Calculated properties

At the DFT-r2SCAN level, KYO2 (R-3m) shows a density of 4.15 g/cm³, an energy above competing phases of -141 meV/atom and a cohesive energy of 5.68 eV/atom.